* Co1 Cr1 Fe1 O4 in #74: r²SCAN+U shifted to the HSE06 gap E_onset (direct absorption, α = 1/μm) 2.91 eV, computed blueshift of the absorption onset from the bandgap 0.24 eV, E_onset (direct absorption, α = 10/μm) 3.26 eV, direct optical absorption coefficient α at λ = 589 nm 0.00 per μm, limiting efficiency of a 0.5-micrometre-thick solar cell based on the direct absorption spectrum 5.2 %
* Au2 Bi2 In2 Pt1 in #12: r²SCAN+rVV10 ρλ product along the least favorable axis 23.9 ×10⁻¹⁶ Ω m²
* C3H9AsN6O4 in #2: r²SCAN+rVV10 modulus of rigidity (G) 9.1 GPa, Young's modulus E 24.2 GPa, Poisson's ratio σ 0.33, density 2.07 g/cc, K 18.8 GPa, universal elastic anisotropy index 7.7
* La4PtN2 in Cmcm: DFT (r2SCAN) Fermi-level DOS projected onto La 5d orbitals (per eV per La atom) 0.82, Fermi-level DOS projected onto La 4f orbitals (per eV per La atom) 0.083, Fermi-level DOS projected onto Pt 5d orbitals (per eV per Pt atom) 0.15, Fermi-level DOS projected onto N 2p orbitals (per eV per N atom) 0.13
* Al1 Gd1 in #57: DFT (r2SCAN) magnetic moment 3.83 μB/atom
* S8 Ti5 in #8: r²SCAN+rVV10 ρλ product along the least favorable axis 647 ×10⁻¹⁶ Ω m²
* BaCuCmTe3 in #63: r²SCAN+rVV10 size of the spin moment μS per curium atom with spin-orbit interaction included 6.64 μB
* Co2 Pt1 Te6 in #162: r²SCAN+rVV10 formation enthalpy -0.26 eV per atom
* La2 Pd1 Sn1 in #38: DFT (r2SCAN) imaginary dielectric function ε2 (interband only) at 3 eV 10, imaginary dielectric function ε2 (interband only) at 5 eV 8.5
* Zr5CoSn3 in P63/mcm: DFT (r2SCAN) density of states at the Fermi energy 0.73 per eV per atom
* ZrN (zirconium(III) nitride) in #194: DFT (r2SCAN) reflectivity (450 nm) 30 %, reflectivity (550 nm) 30 %, reflectivity (633 nm) 46 %, reflectivity (650 nm) 49 %
* S1 Sb3 Te4 Y8 in #166: r²SCAN+rVV10 Fermi-level DOS projected onto Y 4d orbitals (per eV per Y atom) 0.60, Fermi-level DOS projected onto Sb 5s orbitals (per eV per Sb atom) 0.004, Fermi-level DOS projected onto Sb 5p orbitals (per eV per Sb atom) 0.071, Fermi-level DOS projected onto Te 5s orbitals (per eV per Te atom) 0.005, Fermi-level DOS projected onto Te 5p orbitals (per eV per Te atom) 0.074, Fermi-level DOS projected onto S 3p orbitals (per eV per S atom) 0.028
* La3MoO7 in Cmcm: r²SCAN+U n(La 5d) per atom summed over filled states 1.1, centre of gravity of the occupied La 5d states with respect to the top of the valence band -3.51 eV, n(La 4f) per atom summed over filled states 0.2, centre of gravity of the occupied La 4f states with respect to the top of the valence band -2.47 eV, n(Mo 4d) per atom summed over filled states 3.4, centre of gravity of the occupied Mo 4d states with respect to the top of the valence band -4.56 eV
* Cu1 F6 K1 in #12: DFT (r2SCAN) me* at 3° from the (100) plane normal 2.4 m_e, me*[010] 2.5 m_e, effective mass mn* for electrons 3° away from the c axis 4.5 m_e
* TaFeB in P-62m: DFT (r2SCAN) principal EFG component Vzz at the Ta site 3.28 ×10²¹ V/m², Ta-site field-gradient asymmetry parameter 0.19, absolute value of the nuclear quadrupole coupling constant of tantalum 252 MHz, highest Ta NQR frequency 53.7 MHz, principal EFG component Vzz at the Fe site -1.59 ×10²¹ V/m², Fe-site field-gradient asymmetry parameter 0.20
* KAgSrCl4 in P21/m: r²SCAN+rVV10 dNN(Ag–Cl) 2.45 Å, dNN(Sr–Cl) 2.90 Å, dNN(K–Cl) 3.00 Å
* C12H13ClN2O in Pmn21: r²SCAN+rVV10 dNN(H–N) 1.06 Å, dNN(C–H) 1.08 Å, dNN(C–O) 1.22 Å, dNN(C–N) 1.34 Å, dNN(H–Cl) 1.96 Å
* TaSe2 (tantalum(IV) selenide) in #166: r²SCAN+rVV10 elastic constant C11 141 GPa, elastic constant C12 26.0 GPa, elastic constant C13 11.1 GPa, elastic constant C33 50.6 GPa, elastic constant C44 7.8 GPa, elastic constant C14 -0.4 GPa
* K4SrP2S8 in Ibam: r²SCAN+rVV10 shifted to the HSE06 gap zero-frequency electronic refractive index 2.01, ε∞ 4.05, index of refraction at 589 nm 2.08, long-wavelength birefringence 0.043, double refraction for 589 nm light 0.055, Abbe number Vd 22
* Sr2NF (strontium nitride fluoride) in #166: DFT (r2SCAN) average Bader charge of Sr 1.45 e, average Bader charge of N -2.00 e, average Bader charge of F -0.91 e
* Al1 La2 P3 in #15: DFT (r2SCAN) principal EFG component Vzz at the Al site 1.41 ×10²¹ V/m², Al-site field-gradient asymmetry parameter 0.37, absolute value of the nuclear quadrupole coupling constant of aluminum 5.01 MHz, highest Al NQR frequency 1.46 MHz
* Sc3Au4Al2 in C2/m: DFT (r2SCAN) formation enthalpy -0.80 eV per atom
* Fe1 H6 Pa1 in #166: DFT (r2SCAN) magnetic moment 0.00 μB/atom
* half-Heusler MnRhSb: DFT (r2SCAN) volume magnetization μ0M 0.76 T, P(EF) 5 % [experiment: saturation moment per atom = 1.21 μB (C1_b half-Heusler)]